At the PBEsol level, Mg<sub>2</sub>P (magnesium phosphide) (#225) (wavelength: 532, thickness: 10) shows a difference in reflectivity between polarization directions at a wavelength of 532 nm of 0 points.